Simulation summary

rVV10 predicts that orthorhombic TiSe3 (titanium triselenide) (Cmcm) has a lowest optical phonon at the zone centre (negative if imaginary) of 36.35 cm⁻¹. MACE-MPA-0 (machine-learned potential) predicts that RbBaSrO6Br (R3m) has a lowest optical phonon at the zone centre (negative if imaginary) of 76.82 cm⁻¹. DFT (r2SCAN) gives tetragonal La3Ni2Au (P4/mmm) a lowest optical phonon at the zone centre (negative if imaginary) of 11.50 cm⁻¹. DFT-PBEsol gives trigonal ScInPbCl6 (P312) (at the lattice parameters of ScInPbBr6) a lowest optical phonon at the zone centre (negative if imaginary) of -25.15 cm⁻¹. MACE-MPA-0 (machine-learned potential) predicts that hexagonal IrC (P6_3/mmc) (at the lattice parameters of IrB) has a lowest optical phonon at the zone centre (negative if imaginary) of -802.0 cm⁻¹. DFT-PBEsol predicts that hexagonal CaO (calcium oxide) (P6_3/mmc) (+1.5% biaxial strain parallel to (0001), zero out-of-plane strain) has a lowest optical phonon at the zone centre (negative if imaginary) of 171.4 cm⁻¹, a mean electronic relative permittivity of 3.924, a long-wavelength refractive index (mean over directions) of 1.981 and a birefringence (extraordinary less ordinary index) of 0.034. Experimentally, unstrained CaO (NaCl type, Fm-3m) has an electronic permittivity of 3.28. Experimentally, unstrained CaO (lime, rock-salt, Fm-3m) has a refractive index of 1.846 (at 530 nm). SOGGA predicts that rhombohedral GaSbAs2 (R-3m) has a lowest optical phonon at the zone centre (negative if imaginary) of 80.58 cm⁻¹. DFT-PBEsol predicts that orthorhombic Ga3AlN3Sb (Amm2) has a lowest optical phonon at the zone centre (negative if imaginary) of 54.10 cm⁻¹.